{"formula": "Rb4BaPu3O12", "sg": "Im-3m", "xc": "r2SCAN", "ΔEf [eV/atom]": -2.60}
{"formula": "orthorhombic BaSrPt2Sn4", "sg": "Amm2, No. 38", "xc": "r2SCAN", "ΔEf [eV/atom]": -0.79}
{"formula": "trigonal Cm2PoS2", "sg": "P-3m1, No. 164", "xc": "r2SCAN+rVV10", "ΔEf [eV/atom]": -1.95}
{"formula": "orthorhombic Zr2P", "sg": "Pnma, No. 62", "xc": "r2SCAN", "ΔEf [eV/atom]": -1.18}